First-principles data

According to r2SCAN+SOC, mobile electrons in rhombohedral Zn₃In₂Te₆ [R3] has a S at carrier concentration 1e+18 cm⁻³ and T = 900 K of -531 uV/K, a S at carrier concentration 1e+19 cm⁻³ and T = 900 K of -353 uV/K, a S at carrier concentration 1e+20 cm⁻³ and T = 900 K of -226 uV/K and a S at carrier concentration 1e+21 cm⁻³ and T = 900 K of -111 uV/K. According to r2SCAN+SOC, valence-band holes in triclinic BaAgF₅ [P1̄] (remark: The undoped crystal's own electrons and holes change the coefficient by 10 μV/K or more up to 10¹⁸ per cm³ at 900 K, and the second set's often at heavier doping and lower temperature too. Those values hang on the gap, and on giving electrons and holes the same relaxation time. r2SCAN usually makes a gap too narrow. HSE06 gives these bands a gap of 2.98 eV) has a S at carrier concentration 1e+18 cm⁻³ and T = 900 K of 749 uV/K, a S at carrier concentration 1e+19 cm⁻³ and T = 900 K of 597 uV/K, a S at carrier concentration 1e+20 cm⁻³ and T = 900 K of 399 uV/K and a S at carrier concentration 1e+21 cm⁻³ and T = 900 K of 196 uV/K. At the HSE06+SOC level, mobile electrons in rhombohedral TiNb₃O₆ [R3̄] shows a S at carrier concentration 1e+18 cm⁻³ and T = 900 K of -662 uV/K, a S at carrier concentration 1e+19 cm⁻³ and T = 900 K of -571 uV/K, a S at carrier concentration 1e+20 cm⁻³ and T = 900 K of -374 uV/K and a S at carrier concentration 1e+21 cm⁻³ and T = 900 K of -170 uV/K. According to r2SCAN+SOC, valence-band holes in monoclinic Y₄C₇ [P2₁/c] (remark: The undoped crystal's own electrons and holes change the coefficient by 10 μV/K or more up to 10¹⁹ per cm³ at 300 K, up to 10²⁰ at 600 K and up to 10²⁰ at 900 K, and the second set's often at heavier doping and lower temperature too. Those values, of which some even have their sign reversed, hang on the gap, and on giving electrons and holes the same relaxation time. r2SCAN usually makes a gap too narrow. HSE06 gives these bands a gap of 0.33 eV) has a S at carrier concentration 1e+18 cm⁻³ and T = 900 K of -43 uV/K, a S at carrier concentration 1e+19 cm⁻³ and T = 900 K of -24 uV/K, a S at carrier concentration 1e+20 cm⁻³ and T = 900 K of 118 uV/K and a S at carrier concentration 1e+21 cm⁻³ and T = 900 K of 102 uV/K.